DFT results

We ran PBEsol on Si: the Si(001) surface with 1 Ge, 4 O and 1 H added, and 1 Si removed, structure 2ec01b and found that its net change in energy since the start is -0.95 eV.